Mo(110)/double-layer graphene coincidence interface containing W, solute coverage of one atom per 1.12 nm², surface unit cells matched 16:22, relative rotation 6.2°, -0.1% and -2.6% strain on graphene; RPBE+D4 (remark: the same calculation in r2SCAN missed its lab check; an idealized interface, with no sites tried inside the graphene; its dispersion energy is unsure; its electronic state is unsure); free-surface minus interface segregation energy per solute atom (Rice-Wang, negative = embrittling), with the solute on the Mo fracture surface: 0.04 eV
Rh at the Σ3 (111)[1-10] symmetric tilt grain boundary in fcc Cu, one solute atom per 0.66 nm²; RPBE (remark: only its sign in r2SCAN was checked against measurements); change in ideal work of separation per segregant atom, Rice-Wang thermodynamic model, segregant at its most favourable site on either fracture surface (negative if embrittling): 0.06 eV
Bi-doped Σ9 (114)[1-10] symmetric tilt grain boundary in bcc Mo, 1 solute atom per 0.84 nm²; DFT (PBEsol) (remark: only its sign in r2SCAN was checked against measurements); Rice-Wang change in work of separation per solute atom, solute left in its as-cleaved position (negative if embrittling): -1.95 eV
interstitial Cu at the Σ7 (21-30) twin boundary in WC-type TaN, 1 solute atom per 0.90 nm²; DFT (r2SCAN) (remark: not checked against measurements; it's nearly two separate defects in one place; the fracture surfaces are metastable; the cut leaves faces that lie above the crystal's plain ones); change in ideal work of separation per segregant atom, Rice-Wang thermodynamic model, segregant at its most favourable site on either fracture surface (negative if embrittling): -1.83 eV; ΔW_sep (solute at its lowest-energy fracture-surface site): -0.33 J m⁻²; surface segregation energy from an interstitial site in bulk TaN, solute at its most stable site on either fracture surface (negative if bound): -8.04 eV